PbGe2SeTe2 in Cm, No. 8 / PET-OMat-S (machine-learned potential) / bulk modulus K: 31 GPa